First-principles data

r2SCAN+rVV10//rev-vdW-DF2 run on CH₂CNC(ads) on CN-precovered Ru(0001) with a CN areal density of 3.9 × 10^14 cm⁻², in-plane cell area 1.02 nm² (remark: the same calculation in rev-vdW-DF2 missed its lab check on clean surfaces; the layer rearranges into a higher form than its reference, and a lower one may exist) finished: formation energy (gas-phase references: CH₄, NH₃, H₂) = 4.79 eV, coverage-induced change in adsorption energy from the clean surface (positive if weaker) = 0.65 eV
rev-vdW-DF2 run on SiBrCH3 adsorbed on W(110) (remark: this method missed its lab check; some starts fell apart, so it may be short-lived) finished: E_f (vs. CH₄(g), SiH₄(g), HBr(g), H₂(g)) = 0.41 eV
r2SCAN+rVV10//rev-vdW-DF2 run on CH3CH2CH2CH adsorbed on Al-terminated RuAl(100) (remark: the same calculation in rev-vdW-DF2 missed its lab check) finished: formation energy w.r.t. CH₄(g) + H₂(g) = 3.43 eV
r2SCAN+rVV10//rev-vdW-DF2 run on SiF2CH3 adsorbed on Si-terminated C54-TiSi2(111) (remark: the same calculation in rev-vdW-DF2 missed its lab check) finished: E_f (vs. CH₄(g), SiH₄(g), HF(g), H₂(g)) = -2.93 eV
RPBE//rev-vdW-DF2 run on CH3NHCH2 adsorbed on Al/Co-terminated CoAl(110) (remark: the same calculation in rev-vdW-DF2 missed its lab check) finished: formation energy (gas-phase references: CH₄, NH₃, H₂) = 2.38 eV
r²SCAN run on F on O's site in amorphous InGaZnO4 of low density (4.75 g/cm³), at an O site originally bonded to Ga at 1.82 Å, In at 2.06 Å, In at 2.11 Å, Fermi level at the conduction band minimum, against ½F2 and ½O2 (remark: a learned potential made the glass; not checked against measurements; one site in one model) finished: formation energy of the defect in the +1 charge state = -0.80 eV
HSE run on molecular O₂ trapped interstitially in an amorphous In/Ga/Zn oxide, In:Ga:Zn = 5:1:6, EF = E_CBM, with respect to O₂(g), site bordering a void, geometry at charge 0: spin-triplet O₂, both O atoms without metal bonds (remark: a learned potential made the glass; not checked against measurements, and a related check on crystals missed; without dispersion; one site in one model) finished: formation energy of the defect in the 0 charge state = 0.79 eV, formation energy of the defect in the -1 charge state = 0.11 eV, formation energy of the defect in the -2 charge state = 0.39 eV
RPBE//rev-vdW-DF2 run on IrCp adsorbed on Al/Ir-terminated IrAl(110) (remark: the same calculation in rev-vdW-DF2 missed its lab check) finished: E_form (ref. Ir(s), CH₄(g), H₂(g)) = 6.50 eV
r2SCAN+rVV10//rev-vdW-DF2 run on CH₃N(C)CHCH(O)N(CH)CH₃ adsorbed on the Co (0001) facet (remark: the same calculation in rev-vdW-DF2 missed its lab check; its magnetic state may differ from rev-vdW-DF2's) finished: E_f (vs. CH₄(g), NH₃(g), H₂O(g), H₂(g)) = 8.72 eV
optB88-vdW//rev-vdW-DF2 run on Al(CH₃)₂ on Al-terminated θ-CuAl₂(001) (remark: the same calculation in rev-vdW-DF2 missed its lab check) finished: E_form (ref. Al(s), CH₄(g), H₂(g)) = 0.66 eV
optB88-vdW//rev-vdW-DF2 run on PH adsorbed on Rh(211) (remark: the same calculation in rev-vdW-DF2 missed its lab check) finished: formation energy w.r.t. PH₃(g) + H₂(g) = -2.76 eV
HSE run on O at an interstitial site in amorphous Ga-Zn oxide (Ga:Zn = 1:5 at. ratio), at a site where it rests at charge 0 as a peroxide ion, with O bonded to Zn at 2.01 Å, Zn at 2.05 Å, Zn at 2.08 Å, and O bonded to Zn at 2.00 Å, Zn at 2.14 Å, Fermi level at the conduction band minimum, against ½O2 (remark: a learned potential made the glass; not checked against measurements, and a related check on crystals missed; one site in one model) finished: formation energy of the defect in the 0 charge state = 0.69 eV
r2SCAN+rVV10//rev-vdW-DF2 run on CHCCH adsorbed on Si-terminated PtSi(011) (axes b < a < c) (remark: the same calculation in rev-vdW-DF2 missed its lab check) finished: formation energy w.r.t. CH₄(g) + H₂(g) = 4.08 eV
HSE run on F at an interstitial site in amorphous In-Zn oxide (In:Zn = 1:2 at. ratio), site where it relaxes to a fluoride ion in the -1 charge state, d(F–Zn) = 2.00, 2.35, 2.36 Å, EF = EC, μ_F = ½E(F₂) (remark: a learned potential made the glass; not checked against measurements; one site in one model) finished: formation energy of the defect in the -1 charge state = -3.16 eV
HISS run on interstitial Cl in amorphous In-Ga-Zn oxide (In:Ga:Zn = 4:1:1), at a site where it rests at charge -1 as a chloride ion, with Cl bonded to In at 2.61 Å, In at 2.65 Å, In at 2.91 Å, In at 2.92 Å, Fermi level at the conduction band minimum, against ½Cl2 (remark: a learned potential made the glass; not checked against measurements; one site in one model; includes a lasting rearrangement of the glass) finished: formation energy of the defect in the -1 charge state = -0.71 eV
optB88-vdW//rev-vdW-DF2 run on Ta(NH₃)Br₄ adsorbed on (10-11)-oriented ε-TaN terminated by nitrogen atoms (remark: the same calculation in rev-vdW-DF2 missed its lab check; some starts fell apart, so it may be short-lived) finished: formation energy w.r.t. Ta(s) + HBr(g) + NH₃(g) + H₂(g) = -8.88 eV